| crystal | symmetry | case | functional | remark | result |
|---|---|---|---|---|---|
| aluminum nitride | P63mc, no. 186 | ordered substitutional alloy with B occupying 1/4 of the Al sites, wurtzite-type Al3BN4, charge-neutral Cm cell, B ordered in full (0001) layers, (10-10)[-12-10] shear with the remaining stresses relaxed to zero | PBEsol | the cell distorts with no load, and only one orientation of that was followed; B has broken a bond, so the cell is no longer wurtzite | true shear stress (at 1.4% shear strain) 1.17 GPa; true shear stress (at 3.5% shear strain) 2.87 GPa; true shear stress (at 7% shear strain) 5.49 GPa; true shear stress (at 10.5% shear strain) 7.67 GPa; true shear stress (at 14% shear strain) 9.23 GPa; true shear stress (at 17.5% shear strain) 10.1 GPa |
| sublimation 1/2 Hf2(thd)2(OiPr)6(s) → HfC20H40O5(g) | - | molecular crystal, space group P-1, 1 formula unit per primitive cell, idealized ordered version of a disordered crystal | rev-vdW-DF2 | this method missed its lab check on differences between like compounds; this functional's sublimation energies depend on the pseudopotentials | static sublimation energy (no vibrations) 204.6 kJ/mol; sublimation enthalpy at 298 K 200.9 kJ/mol |